Simulation summary

## LaScSi3 (Cmcm)
r²SCAN with the coupling to phonons results
Sommerfeld coefficient γ in r2SCAN, with any correction for spin-orbit coupling: 6.29 mJ/(mol K²)

## orthorhombic B1 Ir1 Rh1 (Pnma)
Eliashberg theory (on r²SCAN's linear response, with PBEsol's spin-orbit correction) results
Sommerfeld coefficient γ in r2SCAN, with any correction for spin-orbit coupling: 4.74 mJ/(mol K²)
superconducting temperature by anisotropic Eliashberg theory in r2SCAN, with any correction for spin-orbit coupling: 0.0 K
electron-phonon coupling λ: 0.34
superconducting temperature by isotropic Eliashberg theory in r2SCAN, with any correction for spin-orbit coupling: 0.0 K
product of λ and the phonons' mean square energy in r2SCAN, with any correction for spin-orbit coupling: 230 meV²
logarithmic mean energy of the phonons that couple: 17.7 meV

## monoclinic Sb1 Sc5 Te5 (C2/m)
Eliashberg theory (on r²SCAN's linear response, with PBEsol's spin-orbit correction) results
Sommerfeld coefficient γ in r2SCAN, with any correction for spin-orbit coupling: 13.21 mJ/(mol K²)
superconducting temperature by anisotropic Eliashberg theory in r2SCAN, with any correction for spin-orbit coupling: 0.0 K
electron-phonon coupling λ: 0.23
superconducting temperature by isotropic Eliashberg theory: 0.0 K
product of λ and the phonons' mean square energy in r2SCAN, with any correction for spin-orbit coupling: 86 meV²
logarithmic mean energy of the phonons that couple in r2SCAN, with any correction for spin-orbit coupling: 16.1 meV

## orthorhombic C1 Ho1 Ru2 Si1 (Cmcm)
r²SCAN with the coupling to phonons results
Sommerfeld coefficient γ in r2SCAN, with any correction for spin-orbit coupling: 7.07 mJ/(mol K²)

## tetragonal Bi4 Se1 Y5 (I4/m)
Eliashberg theory (on r²SCAN's linear response, with PBEsol's spin-orbit correction) results
Sommerfeld coefficient γ in r2SCAN, with any correction for spin-orbit coupling: 7.44 mJ/(mol K²)
superconducting temperature by anisotropic Eliashberg theory in r2SCAN, with any correction for spin-orbit coupling: 0.0 K
electron-phonon coupling λ: 0.21
superconducting temperature by isotropic Eliashberg theory: 0.0 K
product of λ and the phonons' mean square energy in r2SCAN, with any correction for spin-orbit coupling: 44 meV²
logarithmic mean energy of the phonons that couple in r2SCAN, with any correction for spin-orbit coupling: 12.8 meV

## monoclinic C3 Hf2 Nb2 (C2/m)
Eliashberg theory (on r²SCAN's linear response, with PBEsol's spin-orbit correction) results
Sommerfeld coefficient γ in r2SCAN, with any correction for spin-orbit coupling: 6.44 mJ/(mol K²)
superconducting temperature by anisotropic Eliashberg theory in r2SCAN, with any correction for spin-orbit coupling: 0.0 K
electron-phonon coupling λ: 0.30
superconducting temperature by isotropic Eliashberg theory in r2SCAN, with any correction for spin-orbit coupling: 0.0 K
product of λ and the phonons' mean square energy in r2SCAN, with any correction for spin-orbit coupling: 610 meV²
logarithmic mean energy of the phonons that couple: 29.9 meV

## tetragonal N4 O1 Ti5 (I4/m), spin-orbit: if heavy
r²SCAN with the coupling to phonons results
Sommerfeld coefficient γ in r2SCAN, with any correction for spin-orbit coupling: 14.43 mJ/(mol K²)

## trigonal Lu3 Sb2 Se1 (P$\bar{3}$m1)
Eliashberg theory (on r²SCAN's linear response, with PBEsol's spin-orbit correction) results
Sommerfeld coefficient γ in r2SCAN, with any correction for spin-orbit coupling: 4.82 mJ/(mol K²)
superconducting temperature by anisotropic Eliashberg theory in r2SCAN, with any correction for spin-orbit coupling: 0.0 K
electron-phonon coupling λ: 0.30
superconducting temperature by isotropic Eliashberg theory in r2SCAN, with any correction for spin-orbit coupling: 0.0 K
product of λ and the phonons' mean square energy in r2SCAN, with any correction for spin-orbit coupling: 49 meV²
logarithmic mean energy of the phonons that couple: 11.0 meV

## V8Mo4Cr (C2/m)
r²SCAN with the coupling to phonons results
Sommerfeld coefficient γ in r2SCAN, with any correction for spin-orbit coupling: 53.56 mJ/(mol K²)

## ZrIn (P4/mmm)
r²SCAN with the coupling to phonons results
Sommerfeld coefficient γ in r2SCAN, with any correction for spin-orbit coupling: 3.61 mJ/(mol K²)

## monoclinic As1 Te5 Zr4 (C2/m)
Eliashberg theory (on r²SCAN's linear response, with PBEsol's spin-orbit correction) results
Sommerfeld coefficient γ in r2SCAN, with any correction for spin-orbit coupling: 12.10 mJ/(mol K²)
superconducting temperature by anisotropic Eliashberg theory in r2SCAN, with any correction for spin-orbit coupling: 2.2 K
electron-phonon coupling λ: 0.53
superconducting temperature by isotropic Eliashberg theory in r2SCAN, with any correction for spin-orbit coupling: 1.0 K
London penetration depth without defects in r2SCAN, with any correction for spin-orbit coupling: 114 nm
coherence length without defects in r2SCAN, with any correction for spin-orbit coupling: 351 nm

## tetragonal N4 Nb1 Zr4 (I4/m)
r²SCAN with the coupling to phonons results
Sommerfeld coefficient γ in r2SCAN, with any correction for spin-orbit coupling: 10.19 mJ/(mol K²)